DFT (r2SCAN) run on Lu2O3 (Ia-3, No. 206) finished: shear modulus = 75 GPa, Young's modulus = 195 GPa; vs experimental value: shear modulus = 69.31 GPa (Mn2O3 type, polycrystal, 293 K, 96% dense, resonance), Young's modulus = 204 GPa
DFT (r2SCAN) run on ScHf2N3 (P-3m1, No. 164) finished: shear modulus = 183 GPa, Young's modulus = 443 GPa
DFT (r2SCAN) run on TiVGeC (P63mc, No. 186) finished: shear modulus = 111 GPa, Young's modulus = 276 GPa
r2SCAN+U run on Ni34Tc3O40 (I4/mmm, No. 139) finished: shear modulus = 94 GPa, Young's modulus = 242 GPa
DFT-PBEsol run on Nb4CrSi3 (I4/mcm) finished: shear modulus = 114 GPa, Young's modulus = 290 GPa
r2SCAN+U run on Ni3Fe2(SeO3)6·2H2O (P-1, No. 2) finished: shear modulus = 29 GPa, Young's modulus = 72 GPa
DFT (r2SCAN) run on VIr3 (Pm-3m, No. 221) finished: shear modulus = 234 GPa, Young's modulus = 574 GPa
DFT (r2SCAN) run on CaNb2O4 (Pbcn, No. 60) finished: shear modulus = 74 GPa, Young's modulus = 192 GPa
DFT (r2SCAN) run on NaLi2La7Fe2O16 (Cm, No. 8) finished: shear modulus = 72 GPa, Young's modulus = 184 GPa
r2SCAN+U run on Li3NiFe4O8 (P1) finished: shear modulus = 91 GPa, Young's modulus = 228 GPa
DFT (r2SCAN) run on Hf5Bi4 (I4/m) finished: shear modulus = 22 GPa, Young's modulus = 58 GPa
DFT (r2SCAN) run on Y3MgC (Pm-3m, No. 221) finished: shear modulus = 51 GPa, Young's modulus = 122 GPa
DFT (r2SCAN) run on MgHg2CdTe4 (I-42m, No. 121) finished: shear modulus = 14 GPa, Young's modulus = 37 GPa
DFT (r2SCAN) run on Li2SrGeTe4 (I-42m, No. 121) finished: shear modulus = 14 GPa, Young's modulus = 36 GPa
DFT-PBEsol run on Zr2As3Se (P4mm) finished: shear modulus = 64 GPa, Young's modulus = 163 GPa
DFT (r2SCAN) run on Sc8InS4 (I4/m, No. 87) finished: shear modulus = 43 GPa, Young's modulus = 109 GPa